Si (silicon), Ge_Si–C_i, charge +1, spin 1/2, about Cs symmetry, nucleus: Si with 1 C at 1.85 Å, 2 Si at 2.34 Å and 1 Ge at 2.50 Å, 1.85 Å from the atom with the most spin / HSE (remark: sensitive to the k-mesh) / net spin within the atom's Voronoi cell 0.011 electrons / PAW-sphere s spin population of the atom -0.004 electrons / p-orbital spin population in the atom's PAW sphere -0.010 electrons / d-orbital spin population in the atom's PAW sphere 0.012 electrons
4H-silicon carbide, C_i–O_i, 4H polytype, charge -1, spin 1/2, about Cs symmetry, nucleus: Si with 4 C at 1.76 to 1.89 Å, 1.76 Å from the atom with the most spin / PBEsol on HSE06 geometries / net spin within the atom's Voronoi cell 0.015 electrons